HSE06@PBE run on WMoSSe3 (space group Pm), sheet, 2 layers finished: theoretical band gap = 1.60 eV
HSE06+D3(BJ) run on Nb2Sn2Te5SSe2 (space group No. 8) finished: theoretical band gap = 0.00 eV
HISS run on Y5Te (space group No. 123), (110) surface plane, thickness t = 13.4 Å finished: theoretical band gap = 0.00 eV
PBEsol run on MgAu6Zn5 (space group No. 71), (001) surface plane, thickness t = 13.1 Å finished: theoretical band gap = 0.00 eV